DFT results

| crystal | symmetry | case | method | remark | result |
|---|---|---|---|---|---|
| CdBi2PbO6 | R3 | nitrogen-for-oxygen substitution (site 1 of 2), 1 out of 24 | DFT-HSE06 | - | average bond length at the dopant site (4 nearest neighbors) 2.344 Å |
| NiTeO | P4/nmm | palladium-for-nickel substitution, 1 out of 8 | DFT-PBEsol | doubtful | average bond length at the dopant site (4 nearest neighbors) 2.405 Å |
| AgCu2TiS4 | I-42m | phosphorus-for-sulfur substitution, 1 out of 16 | DFT-r2SCAN | - | average bond length at the dopant site (4 nearest neighbors) 2.291 Å; change in cell volume per atom -3.008 % |
| SiO2 | P6_322 | beryllium-for-silicon substitution, 1 out of 12 | DFT-HSE06 | doubtful: the cell's symmetry or starting geometry may have kept it from a lower structure | average bond length at the dopant site (4 nearest neighbors) 1.586 Å |
| GeS2 | Pc | iridium-for-germanium substitution (site 5 of 6), 1 out of 12 | DFT-PBEsol | doubtful: a label or description may not fit the structure that was computed | average bond length at the dopant site (4 nearest neighbors) 2.275 Å |
| Cu3AsS4 | P-43m | Pb substituting for Cu, 1 in 12 | DFT-PBEsol | - | average bond length at the dopant site (4 nearest neighbors) 2.764 Å; change in cell volume per atom 5.106 % |
| CuInTe2 | I-42d | lead-for-copper substitution, 1 out of 8 | DFT-r2SCAN | - | average bond length at the dopant site (4 nearest neighbors) 3.083 Å; change in cell volume per atom 5.025 % |
| K2BaPtO4 | I-4m2 | antimony-for-platinum substitution, 1 out of 4 | DFT-r2SCAN | - | average bond length at the dopant site (4 nearest neighbors) 1.887 Å; change in cell volume per atom 6.894 % |
| T′-La2CuO4 | I4/mmm | Br substituting for O (4-fold site), 12.5% Br | DFT-PBEsol | - | average bond length at the dopant site (4 nearest neighbors) 2.998 Å; change in cell volume per atom 19.98 % |
| Ge-III | - | substitutional niobium atom (site 2 of 2), 1 out of 24 | DFT-PBEsol | - | average bond length at the dopant site (4 nearest neighbors) 2.680 Å; change in cell volume per atom -3.712 % |
| infinite-layer CaCuO2 | - | silicon-for-copper substitution, 1 out of 8 | DFT-r2SCAN | - | average bond length at the dopant site (4 nearest neighbors) 1.625 Å; change in cell volume per atom 6.371 % |
| Na2ZnO2 | P21/c | Li substituting for Na (site 1 of 2), 1 in 16 | DFT-r2SCAN | doubtful: the result may have an error that comes from the set-up or the analysis | average bond length at the dopant site (4 nearest neighbors) 2.166 Å |